Simulation summary

Formula & Symmetry & Case & Method & Result \\
\hline
Ga$_3$AsN$_2$ & I$\bar{4}$m2 & - & optB88-vdW & calculated energy gap 0.0 eV \\
Mg$_2$HgZn$_2$Se$_5$ & I$\bar{4}$m2 & pressurized to 0.5 GPa & PET-MAD-S 1.6+D3(BJ) (machine-learned potential) & V/N 25 Å^3/atom \\